Computed values

HSE06 ΔSCF on r2SCAN geometries run on amorphous InGaO_x (In/Ga = 2/1), In atom (neighbours O at 2.05, 2.17, 2.19, 2.21 and 2.37 Å; H at 1.89 Å; nearest metal Ga at 3.11 Å; 1.89 Å from the defect) at an O vacancy holding two H (charge +2; as one H on metal and a hydroxyl; the missing O was bonded to 3 In and 1 Ga; nearest metals In at 2.1 Å, Ga at 2.1 Å, In at 2.4 Å, In at 2.6 Å and In at 3.3 Å) (remark: not checked against measurements; a learned potential made the glass; without the cell's charged background, about 0.2 eV higher per unit of positive charge) finished: In 3d chemical shift in binding energy, referenced to the average of all In sites in the defect-free film = 0.14 eV